DFT results

formula, space group, system, theory, remark, formation enthalpy [eV]
Sn5Cd4GeO16, "P-1, triclinic", "neutral oxygen vacancy (site 7 of 8), 26-atom supercell, referenced to the pure elements", GGA-PBEsol, -, 4.06
Nb4Ba5LiO15, "R-3m, rhombohedral", "neutral oxygen vacancy (site 1 of 3), 25-atom supercell, referenced to the pure elements", GGA-PBEsol, -, 6.43
InBiSb6Te12, "P1, triclinic", "neutral tellurium vacancy (site 1 of 12), 40-atom supercell, referenced to the pure elements", HSE06+D3(BJ), doubtful: it includes the strain energy of another functional's geometry, 2.02
Sn4Pt3, "R-3m, rhombohedral", "neutral platinum vacancy (next to 1 Pt and 7 Sn), Sn-rich environment, 28 atoms per supercell", GGA-PBEsol, -, 0.50
Ga3PAs2, C2221, "neutral As-on-Ga antisite (next to 2 As and 2 P), 24-atom cell, from the pure elements", r²SCAN, -, 2.63
GaCo3Mg2, "R-3m, rhombohedral", "neutral magnesium on the gallium site, 24-atom supercell, referenced to the pure elements", r²SCAN, -, 1.55
Pt4Ti4GeSi3, "I-42m, tetragonal", "neutral copper interstitial, 24-atom supercell, referenced to the pure elements", r2SCAN+D3(BJ), -, 1.57
PdZr3Hf3Sb2, "P31m, trigonal", "neutral hafnium vacancy, 27-atom supercell, referenced to the pure elements", r²SCAN, -, 2.45